Computed values

[rVV10] InSnO₃ (P3̄1m): formation energy = -1.50 eV/atom
[LDA] LaO (Fddd): formation energy = -2.97 eV/atom